DFT results

compound & case & theory & remark & electron affinity [eV] \\
\hline
In3GaSe3S & sheet, -0.75% biaxial strain in its plane & MS2 & doubtful & 4.3 \\
SnPtS$_2$Se$_2$ & free-standing 2D crystal & DFT (r2SCAN) & doubtful & 4.6 \\
ZrSSe & free-standing 2D crystal & DFT (r2SCAN) & - & 5.2 \\
GeBiSbTe₄ & sheet, uniaxial ΔL/L0 = +2% along the in-plane direction orthogonal to a shortest lattice vector & DFT (PBEsol) & doubtful & 5.1 \\
ZrSn2S3Se3 & sheet & HSEsol & doubtful & 5.6 \\
InTe & free-standing 2D crystal, keeping the InSe lattice & DFT (r2SCAN) & - & 3.7 \\
BiSbSe$_3$ & free-standing 2D crystal, under an in-plane biaxial strain of -1.2% & DFT-LDA & doubtful & 5.0 \\
SnSe$_2$ & free-standing 2D crystal & HSEsol & - & 5.3 \\
ZnWO$_4$ & free-standing 2D crystal, under an in-plane biaxial strain of +1% & DFT-LDA & - & 4.6 \\
ordered GeS$_{0.5}$Se$_{0.5}$ & free-standing 2D crystal, uniaxial strain of +1% parallel to the shortest primitive vector & rev-vdW-DF2 & - & 3.5 \\
NiPO₃ & two-dimensional structure & DFT (PBEsol) & not the ground state & 6.2 \\
InS & sheet, on the lattice of InSe & hybrid DFT (HSE06) & - & 3.5 \\
HfZrSiGeTe$_8$ & free-standing 2D crystal, uniaxial strain of +1% parallel to the shortest primitive vector & optB88-vdW & - & 3.5 \\
ordered Hf$_{0.8}$Ti$_{0.2}$Se$_2$ & free-standing 2D crystal, under an in-plane biaxial strain of -1% & DFT (PBEsol) & - & 5.3 \\
PtO2 & sheet, -1.6% biaxial strain in its plane & PW91 & - & 5.5 \\
GeSb$_2$Se$_2$Te$_2$ & free-standing 2D crystal, uniaxially strained by +2.25% along a shortest lattice vector, transverse dimensions unchanged & hybrid DFT (HSE06) & doubtful: the k-points may have missed a band edge, or a crossing of bands & 5.1 \\
SnS & sheet, on the lattice of SnSe & HSE06@PBE & - & 3.3 \\
GaAs & sheet & DFT-LDA & - & 5.3 \\
BiSbSeTe$_2$ & free-standing 2D crystal & hybrid DFT (HSE06) & doubtful & 4.2 \\
VReS4 & sheet, +4.5% uniaxial strain along a shortest lattice vector, other dimensions held & DFT (r2SCAN) & - & 5.0 \\
TaNbSe$_2$S$_2$I$_4$ & free-standing 2D crystal, +3% in-plane uniaxial strain perpendicular to the shortest lattice vector, other dimensions fixed & DFT (PBE) & - & 3.6 \\
HfSSe & free-standing 2D crystal & DFT-LDA & - & 5.3 \\
BiSb$_3$Se$_2$Te$_4$ & free-standing 2D crystal, under an in-plane biaxial strain of +0.5% & PBE+D3(BJ) & - & 4.4 \\
ordered W$_{0.25}$Mo$_{0.75}$S$_2$ & free-standing 2D crystal, uniaxial strain of +1.5% parallel to the shortest primitive vector & DFT (r2SCAN) & - & 4.4 \\